{"formula": "amorphous La2Si2O7", "case": "reaction La-O + HBr → La-Br + H-O of one molecule with one La-O bond, at one 2.64 Å bond picked as typical, with the attacked La bonded to 8 O, and the leaving O to 1 Si and 3 La at angles of 94°, 98° and 113° to the bond", "xc": "r2SCAN on r2SCAN+rVV10 geometries", "remark": "the same calculation in r2SCAN+rVV10 missed its lab check on reaction energies; a learned potential made the glass; other bonds change too; the search is unsure in glasses with a metal; the molecule falls apart with no barrier; the attacked bond doesn't fully break", "energy change on reaction, starting from the free gas and the gas-free glass (negative when favoured) [eV]": 0.47}
{"formula": "amorphous GaZnO_x (Ga/Zn = 1/5)", "case": "O atom (bonded to 4 Zn; 3.04 Å from the defect) at an O vacancy holding two H (charge 0; as two H on metals; the missing O was bonded to 2 Ga and 1 Zn; nearest metals Ga at 1.8 Å, Zn at 2.0 Å, Ga at 2.8 Å, Zn at 3.2 Å and Zn at 3.3 Å)", "xc": "LAK on r2SCAN geometries", "remark": "such values missed their lab check; a learned potential made the glass; includes a lasting rearrangement of the glass", "¹⁷O quadrupole coupling constant (C_Q) [MHz]": 1.55}